Simulation summary

Compound, Symmetry, System, Functional, Remark, Result
B1 AlN, -, "aluminum vacancy, at the allowed chemical potentials that minimize its formation energy", r²SCAN with HSE06 band edges, further charges may be stable, formation energy with Fermi level in mid gap 0.36 eV
Ba2ZnUO6, Fm-3m, "O migration by the vacancy mechanism, charge: -2, path: the easiest", r²SCAN on a learned potential's paths, -, migration barrier 0.70 eV